DFT results

formula  symmetry  case  theory  remark  change in the work of rigid separation from the pure host value, per vanadium atom [eV]  rigid-block cohesive strength estimated at the separation of maximum traction in r2SCAN [GPa]  relative change in cohesive strength vs. the pure crystal (estimated at the r2SCAN peak-stress separation) [%]
Rh  Fm-3m  cleavage through a sheet of V on Rh sites in the (111) plane, 4.0 V per nm² or 1 per 4 primitive cells of the plane, neutral cell, cut between atomic planes 2.19 Å apart  RPBE on rescaled r2SCAN geometries  not checked against measurements; may be of another magnetic state  0.62  31.4  5.3